compound, space group, case, method, mean radial shift ⟨Δr⟩ of the defect's first neighbours (negative if inward) [angstrom], largest displacement of a host atom [angstrom]
trigonal GeBi4Te7, P-3m1, "Vac_Te^{×} (site 2 of 4), 36-atom cell", rVV10, -0.141, 0.141
rhombohedral ordered Sc0.5In0.5N, R-3m, "Vac_N^{×} (next to 3 In and 3 Sc), 32-atom cell", DFT (PBE), 0.037, 0.093